Pt9 Sc10 in I4/m by r²SCAN => crystal density 10.49 g/cc, ΔE vs. competing phases 16 meV atom⁻¹, cohesive energy Ec 6.07 eV atom⁻¹, total DOS at the Fermi energy 0.35 per eV per atom
Mg2ZnS3 in Cc by r2SCAN+rVV10 => crystal density 2.72 g/cc, ΔE vs. competing phases 48 meV atom⁻¹, cohesive energy Ec 3.82 eV atom⁻¹
Mg2 Ni3 O6 in C2/m by r²SCAN => crystal density 5.04 g/cc, ΔE vs. competing phases 60 meV atom⁻¹, cohesive energy Ec 4.88 eV atom⁻¹
Co16 Ge12 Nb15 Si4 Ti1 in R3m by r²SCAN => crystal density 7.76 g/cc, ΔE vs. competing phases 27 meV atom⁻¹, cohesive energy Ec 5.58 eV atom⁻¹, total DOS at the Fermi energy 0.33 per eV per atom
Cu1 In1 O3 in Cmcm, no spin by r²SCAN => crystal density 6.61 g/cc
HoErOsB6 in Pbam by LDA => crystal density 10.75 g/cc, ΔE vs. competing phases -7 meV atom⁻¹, total DOS at the Fermi energy 0.08 per eV per atom
Mg7 Mo12 O32 Rb2 in P3m1 by r²SCAN => crystal density 5.23 g/cc, ΔE vs. competing phases 39 meV atom⁻¹, cohesive energy Ec 5.59 eV atom⁻¹, total DOS at the Fermi energy 0.30 per eV per atom
CaZr2ON2 in I4/mmm by r²SCAN => crystal density 5.89 g/cc, ΔE vs. competing phases 103 meV atom⁻¹, cohesive energy Ec 6.59 eV atom⁻¹, total DOS at the Fermi energy 0.21 per eV per atom
Cs1 Pt6 Te2 in P4/mmm by r2SCAN+rVV10 => crystal density 13.14 g/cc, ΔE vs. competing phases 146 meV atom⁻¹, cohesive energy Ec 4.94 eV atom⁻¹, total DOS at the Fermi energy 0.95 per eV per atom
Ac1 Pt1 Sn1 in P-62m by r²SCAN => crystal density 11.62 g/cc, ΔE vs. competing phases -31 meV atom⁻¹, cohesive energy Ec 5.24 eV atom⁻¹, total DOS at the Fermi energy 0.28 per eV per atom
Ga15Al16Si2As31 in R3m by HSEsol => crystal density 4.46 g/cc, ΔE vs. competing phases 29 meV atom⁻¹
F7 K3 Mn2 in I4/mmm by r2SCAN+rVV10 => crystal density 3.24 g/cc, cohesive energy Ec 4.33 eV atom⁻¹
Hf3 N5 Sc1 in Cm by r²SCAN => crystal density 9.39 g/cc, ΔE vs. competing phases 4 meV atom⁻¹, cohesive energy Ec 7.21 eV atom⁻¹
Hg3 Ni7 Ti1 in P-3 by r²SCAN => crystal density 11.40 g/cc, ΔE vs. competing phases 175 meV atom⁻¹, cohesive energy Ec 3.51 eV atom⁻¹, total DOS at the Fermi energy 0.80 per eV per atom
N36 Zr35 in P-6m2 by r²SCAN => crystal density 7.08 g/cc, ΔE vs. competing phases 14 meV atom⁻¹, cohesive energy Ec 7.16 eV atom⁻¹, total DOS at the Fermi energy 0.23 per eV per atom
C1 La2 Ni1 in Cmcm by LDA => crystal density 7.21 g/cc, total DOS at the Fermi energy 0.18 per eV per atom
Sb1 Sc1 Ti1 in P63/mmc by r2SCAN+rVV10 => crystal density 5.85 g/cc, ΔE vs. competing phases 239 meV atom⁻¹, cohesive energy Ec 4.57 eV atom⁻¹, total DOS at the Fermi energy 0.62 per eV per atom
Ga16 Sb24 Sn3 Zn5 in P2 by r²SCAN => crystal density 5.56 g/cc, ΔE vs. competing phases 9 meV atom⁻¹, cohesive energy Ec 2.76 eV atom⁻¹, total DOS at the Fermi energy 0.17 per eV per atom
LiMgCdGaO4 in Pc by r²SCAN => crystal density 4.69 g/cc, ΔE vs. competing phases 47 meV atom⁻¹, cohesive energy Ec 4.42 eV atom⁻¹
Al1 Ba2 Bi1 S5 in Pnma by r2SCAN+rVV10 => crystal density 4.61 g/cc, ΔE vs. competing phases -21 meV atom⁻¹, cohesive energy Ec 4.57 eV atom⁻¹
Zn5I2O12 in R3 by r²SCAN => crystal density 6.20 g/cc, cohesive energy Ec 3.30 eV atom⁻¹
Li5AuO4 in C2/m by r²SCAN => crystal density 4.83 g/cc, ΔE vs. competing phases -16 meV atom⁻¹, cohesive energy Ec 3.93 eV atom⁻¹
NbAs in Pmmn by r²SCAN => crystal density 8.00 g/cc, ΔE vs. competing phases 42 meV atom⁻¹, cohesive energy Ec 5.40 eV atom⁻¹, total DOS at the Fermi energy 0.28 per eV per atom; vs lab value: NbAs (tetragonal, I41md): density 7.93 g/cm³
Fe2 Pd2 Pt1 in I4/mmm by r²SCAN => crystal density 12.29 g/cc, ΔE vs. competing phases 2 meV atom⁻¹, cohesive energy Ec 4.86 eV atom⁻¹, total DOS at the Fermi energy 0.58 per eV per atom
Al1 Na1 Ru3 Te1 Ti3 in I-4m2 by PBEsol => crystal density 6.64 g/cc, ΔE vs. competing phases 72 meV atom⁻¹, total DOS at the Fermi energy 0.40 per eV per atom
Hg3BeTe4 in P-43m by r2SCAN+rVV10 => crystal density 7.46 g/cc, ΔE vs. competing phases 28 meV atom⁻¹, cohesive energy Ec 2.22 eV atom⁻¹
Bi1 K1 Mg1 in Pnma by r²SCAN => crystal density 4.72 g/cc, ΔE vs. competing phases 59 meV atom⁻¹, cohesive energy Ec 2.19 eV atom⁻¹
Ga2 Ge1 Te2 in P3m1 by r2SCAN+rVV10 => crystal density 5.39 g/cc, ΔE vs. competing phases 2 meV atom⁻¹, cohesive energy Ec 3.36 eV atom⁻¹
Na2 Ni3 O7 in P-1 by PBEsol => crystal density 4.26 g/cc, ΔE vs. competing phases -11 meV atom⁻¹
Cs1 Hf8 N16 Zr4 in R-3m by r²SCAN => crystal density 7.49 g/cc, cohesive energy Ec 6.92 eV atom⁻¹, total DOS at the Fermi energy 0.228 per eV per atom
Co9 Ga1 Ta2 in P-3m1 by r²SCAN => crystal density 11.35 g/cc, cohesive energy Ec 5.13 eV atom⁻¹, total DOS at the Fermi energy 0.558 per eV per atom
spinel Sn3N4 in Fd-3m by r²SCAN => crystal density 7.41 g/cc, cohesive energy Ec 4.02 eV atom⁻¹; vs lab value: density 7.42 g/cm³ (γ, spinel)